First-principles data

a shorted capacitor of wurtzite Al0.67Sc0.33N (0001) between Ti-ended TiN(111) electrodes, 8 cation planes thick, ordered alloy with zigzag chains of the rarer cation, rock-salt TiN strained to fit the film, abrupt single-domain model, with Mo in place of the metal of the electrode's first plane at its top interface, at the bottom electrode by TASK on r2SCAN+rVV10 geometries (remark: the same calculation in r2SCAN+rVV10 missed its lab check; the electrode is strained by up to 5.6%; an electrode reconstructed; includes any change in the interface's bonding) -> change in electron Schottky barrier height on polarization reversal (P away from minus toward the electrode) -1.14 eV
H-covered GaN(000-1), reaction AlCH3(g) + H* → AlH(CH3)* (insertion in a surface bond) at a surface N atom, H on three top atoms in four, 1.05 nm² cell by transition-state theory on r2SCAN+rVV10 (remark: not checked against measurements) -> log10 of the rate constant in s⁻¹ from the adsorbed state at 700 °C 9.5, log10 of the rate constant in s⁻¹ from the adsorbed state at 900 °C 10.2, log10 of the rate constant in s⁻¹ from the adsorbed state at 1100 °C 10.7
H at an interstitial site in amorphous In-Ga oxide (In:Ga = 1:1 at. ratio), sample #1 (180 atoms), Fermi level at the CBM, relative to ½H2 by HISS (remark: a learned potential made the glass; not checked against measurements) -> E_form (q = +1, most stable site) -1.14 eV
4H-SiC (P63mc), As on Si's site next to Si on C's site, 4H polytype, charge -1, on the C site with 4 Si at 1.88 to 1.90 Å and the Si site with 4 C at 1.88 to 1.89 Å by r²SCAN (remark: such values missed their lab check; the frozen core may make Si's shifts 10 to 20% too large) -> Si 2p E_B(defective) − E_B(pristine) in the initial-state picture for an atom 1.1 Å from the defect centre -2.41 eV, initial-state E_B(defective) − E_B(pristine) for Si 2p, averaged over 3 atoms 2.8 Å from the defect center -0.75 eV, initial-state Si 2p core-level binding-energy shift relative to the perfect crystal (single atom 3.2 Å from the defect center, lower value of the 2 inequivalent sites at that distance) -0.50 eV, initial-state Si 2p core-level binding energy shift relative to the pristine crystal for an atom 3.2 Å from the defect center (higher value of 2 inequivalent site types at that distance) -0.42 eV, mean Si 2p BE shift vs. defect-free bulk in the initial-state approximation (2 atoms 3.6 Å from the defect centre, lower-valued of 2 groups at this distance) -0.41 eV, initial-state Si 2p core-level binding energy shift relative to the pristine crystal for an atom 3.6 Å from the defect center (higher value of 2 inequivalent site types at that distance) -0.34 eV
(101)-oriented alpha-cristobalite SiO2 with a silanol number of 4.9 OH/nm2 (all single silanols), reaction O-H* + SnBr4 → O-SnBr3* + HBr (first ligand exchange), 1.63 nm² supercell by HSE06-D3(BJ)//r2SCAN+rVV10 (remark: r2SCAN+rVV10 missed its lab check on barriers) -> ΔE‡ relative to the adsorbed reactants 0.86 eV, ΔE‡ relative to separated reactants 0.15 eV, back-reaction barrier from the surface-bound products 0.32 eV, overall kinetic barrier (largest E_later − E_earlier over all pairs of states, counting desorption) 1.08 eV
amorphous In-Ga-Zn oxide (In:Ga:Zn = 5:1:3), O atom (bonded to 2 In and 2 Zn at 2.02 to 2.27 Å), defect-free, quenched sample 6 by r²SCAN (remark: such values missed their lab check; a learned potential made the glass) -> electric quadrupole coupling constant C_Q of the O-17 nucleus 3.20 MHz, quadrupolar asymmetry parameter η_Q 0.52
the reaction Ir(hfac)* → Ir* + hfac* on Ir(100), hfac: hexafluoroacetylacetonate by optB88-vdW//rev-vdW-DF2 (remark: this method puts whole depositions too far uphill) -> surface reaction energy ΔE, each adsorbate in its own cell -0.18 eV
WC (P-6m2), Pt migration by the vacancy mechanism, on C's site, paired with a vacancy of C by r²SCAN (remark: not checked against measurements; the host rearranges differently round the pair and the lone vacancy) -> E_b(solute–vacancy), with E_b > 0 for attraction 1.13 eV
gas-phase conversion of WHCl4 to WH2Cl3 via protonolysis by H2 with release of HCl by r2SCAN-D4//ωB97X-D3(BJ) (ωB97X-V for some structures) (remark: the same calculation in ωB97M-V missed its lab check on activation energies; strong spin-orbit coupling is left out) -> enthalpy of activation at 298 K (doublet pathway, from separated reactants) 79.2 kJ mol⁻¹
corundum (Al2O3), defect pair of Al-site Ga and O-site N, charge 0, spin 1/2, about C1 symmetry, nucleus: O with 4 Al at 1.86 to 1.97 Å, 2.83 Å from the atom with the most spin by PBEsol on HSE06 geometries -> ¹⁷O Fermi contact term -2.17 MHz, anisotropic ¹⁷O hyperfine coupling constant b (A∥ = a + 2b) -3.13 MHz, eQV_zz/h at the ¹⁷O nucleus 2.23 MHz, site spin magnetisation (Voronoi-cell integration) 0.017 electrons
insertion channel of the gas-phase GeH2 + Al(CH3)2Cl reaction leading to Al(GeH2CH3)(CH3)Cl by PW6B95-D3(BJ)//ωB97X-D3(BJ) -> enthalpy change of the reaction at 298 K -159.2 kJ mol⁻¹
gaseous BMe2(SiMe3), name: dimethyl(trimethylsilyl)borane by CCSD(T)//ωB97X-D3(BJ) (remark: not checked against measurements) -> first vertical ionization energy 8.97 eV, adiabatic IP 8.03 eV
amorphous indium-gallium oxide (3:1 In:Ga), O atom (bonded to 2 In and 1 Ga; 2.95 Å from the defect) at an O vacancy holding one H (charge -1; as H on metal; the missing O was bonded to 3 In and 1 Ga; nearest metals In at 2.1 Å, In at 2.2 Å, Ga at 2.5 Å, In at 2.7 Å and In at 3.6 Å) by r²SCAN (remark: not checked against measurements; a learned potential made the glass; it may ionize in a larger cell; metals trap two of the electrons, and in HSE06 such forms are almost never as stable as charge +1; without the cell's charged background, about 0.2 eV higher per unit of positive charge; with the core hole its sign may differ) -> initial-state O 1s core-level binding energy shift relative to the O average in the defect-free film -0.13 eV, defect-induced initial-state shift in the O 1s binding energy of the same atom 0.11 eV
surface reaction HCOOH(ads) → COOH(ads) + H(ads) on Rh(111) precovered with 1.9 ethylcyclopentadienyl groups per nm², surface cell area 1.57 nm² by rev-vdW-DF2 (remark: this method missed its lab check on clean surfaces' barriers) -> E_TS − E_IS, with the adsorbed reactant as initial state 0.44 eV, activation energy of the reverse reaction from the separately adsorbed products 1.15 eV
C-type Y2O3, defect pair of O-site F and H in an interstitial position, charge -1, spin 1/2, about C1 symmetry, nucleus: H with 4 Y at 2.30 to 2.43 Å, 1 F at 2.48 Å and 4 O at 2.55 to 2.63 Å, part of the defect, 4.5 Å from the atom with the most spin by HSE -> smallest-magnitude principal value of the ¹H hyperfine tensor -0.14 MHz, intermediate-magnitude principal value of the ¹H hyperfine tensor -0.20 MHz, largest-magnitude eigenvalue of A(¹H) 0.95 MHz
monoclinic ZrO2, defect pair of O-site C and Zr-site Ga, ground-state structure at each charge state q by HSE (remark: its two charges lie on unlike sites or axes; not checked against measurements) -> (+/3-) CTL above the VBM 3.49 eV, rate of change with pressure of E_T − E_V for the (+1/-3) level 11 meV/GPa, pressure coefficient of the energy separation from the (+1/-3) level up to the CBM -15 meV/GPa